* amorphous SiO2 with 4.1 OH/nm², (cyclopentadienyl)tris(dimethylamido)hafnium adsorbed on a full inhibitor layer of butyl(dimethylamino)dimethylsilane (bound by SiMe2(nBu)(NMe2) + H* → SiC6H15* + C2H7N; 2.1 per nm²), 1.45 nm² surface unit cell: r2SCAN+rVV10 (remark: not checked against measurements; one patch of a glass that a learned potential made; the slab has a lower form) molecular adsorption energy (negative if bound) -0.76 eV